| crystal | space group | case | method | remark | result |
|---|---|---|---|---|---|
| RbCaBr2I | Pmma | -1.2% uniaxial strain along [001] | DFT (LDA) | doubtful | hole effective mass mh* harmonically averaged over directions 1.079 m0 |
| ordered Hf0.5Zr0.25Ti0.25S2 | #111 | under an applied pressure of 5 GPa | DFT (LDA) | doubtful | hole effective mass mh* harmonically averaged over directions 0.727 m0 |
| Rb5AgTe3 | #189 | under an applied pressure of 4 GPa | PBE+D3(BJ) | - | hole effective mass mh* harmonically averaged over directions 0.899 m0 |
| Hf3S4Se2 | #8 | ε_biax = +1% in the (010) plane | DFT-PBE | - | hole effective mass mh* harmonically averaged over directions 0.301 m0 |
| ordered Ba0.5Sr0.5TiO3 | #123 | ε_biax = -1% in the (110) plane | GLLB-SC | doubtful | hole effective mass mh* harmonically averaged over directions 1.463 m0 |
| ordered Sc0.5In0.25Al0.25N | #65 | +2% strain along the [100] axis, no transverse cell relaxation | DFT-PBE | - | hole effective mass mh* harmonically averaged over directions 0.273 m0; ΔE vs. the undeformed cell 5.046 meV/atom; uniaxial normal stress (compression negative) 7.322 GPa |
| PbCd2SeTe2 | #44 | - | DFT-PBEsol | - | hole effective mass mh* harmonically averaged over directions 0.634 m0 |
| HfP2S6 | #43 | ε_biax = +0.5% in the (001) plane | TPSS | - | hole effective mass mh* harmonically averaged over directions 1.658 m0 |
| TiSiO4 | F-43m | - | DFT-r2SCAN | doubtful | hole effective mass mh* harmonically averaged over directions 1.655 m0 |
| KScSn2O6 | P4/mmm | - | DFT-r2SCAN | - | hole effective mass mh* harmonically averaged over directions 1.456 m0 |
| Mg2ZrSiO6 | #146 | - | DFT-PBE | doubtful | hole effective mass mh* harmonically averaged over directions 2.586 m0 |
| ordered MgSn0.5Si0.5N2 | #82 | ε_biax = -1% in the (001) plane | PBE+D3 | - | hole effective mass mh* harmonically averaged over directions 1.119 m0 |
| MgZnSn2O6 | Pm | +1.5% uniaxial strain along [010] | vdW-DF | doubtful | hole effective mass mh* harmonically averaged over directions 1.084 m0 |
| ZrOS | #216 | - | DFT-PBEsol | - | hole effective mass mh* harmonically averaged over directions 0.569 m0 |
| wurtzite BN | - | ε_biax = +1.6% in the (11-20) plane | DFT-PBE | - | hole effective mass mh* harmonically averaged over directions 0.689 m0; ΔE vs. the undeformed cell 9.251 meV/atom; average of the two in-plane principal stresses (tension taken as positive) 15.08 GPa |
| ordered ScTa0.5Nb0.5O4 | #71 | - | DFT-PBEsol | - | hole effective mass mh* harmonically averaged over directions 2.087 m0 |